Calculated properties

Calculations on the gas-phase reaction NiCp2 + H2 → NiCpH + CpH with ωB97M-V//PBE0-D3(BJ) (remark: not checked against measurements; unsure, as CCSD(T) disagrees) yield a reaction enthalpy change, ΔH_rxn (298 K) of 152.8 kJ/mol, a Gibbs free energy change of the reaction at 298 K and 1 bar of 128 kJ/mol, a Gibbs free energy change of the reaction at 500 K and 1 bar of 111 kJ/mol and a Gibbs free energy change of the reaction at 700 K and 1 bar of 96 kJ/mol.
Calculations on the gas-phase reaction Ba(NEtMe)2 → BaH(NEtMe) + MeN=CHMe with CCSD(T)//PBE0-D3(BJ) (remark: not checked against measurements) yield a reaction enthalpy change, ΔH_rxn (298 K) of 153.9 kJ/mol.
Calculations on the gas-phase reaction Si(CH3)3(OC(CF3)(CHC(CF3)(O))) → Si(CH3)3(OC(CF3)(CHCO)) + CF3 with CCSD(T)//PBE0-D3(BJ) (remark: not checked against measurements) yield a molar enthalpy of reaction at 298 K of 352.3 kJ/mol.
Calculations on the gas-phase reaction cyclo[C(CH2)CHCHCHCH] → cyclo[C(CH)CHCHCHCH] + H with optB88-vdW//PBE0-D3(BJ) yield a molar enthalpy of reaction at 298 K of 459.6 kJ/mol.